How well do first-principles methods describe Pb2Ga2S5 (Pbca)?

### Density
| source | value | notes |
|---|---|---|
| r²SCAN+rVV10 | 5.74 g/cm³ | calculated |
| r2SCAN | 5.59 g/cm³ | calculated |
| expt. | 5.85 g/cm³ | orthorhombic, calculated from lattice parameters, X-ray diffraction |